* 4H-SiC [P63mc], interstitial Ir, 4H polytype, charge +2, spin 1/2, about Cs symmetry, nucleus: Si with 4 C at 1.86 to 1.88 Å, 4.03 Å from the atom with the most spin: HSE (remark: this charge is never the stable one; sensitive to the k-mesh; the isotropic part lacks core polarization) A_iso(²⁹Si) -72.6 MHz, ²⁹Si anisotropic hyperfine parameter b (with A∥ = a + 2b) -7.95 MHz